DFT results

Q: What does DFT-r2SCAN give for one added atom of antimony in Al1 C1 Ta2 in P63/mmc, #194 (kick-out configuration on an Al site)?
A: The magnetic moment of Sb is 0 μB, the relaxation volume is 16.9 Å³, the shortest Sb-Ta distance is 2.84 Å and the shortest Sb-Al distance is 3.15 Å.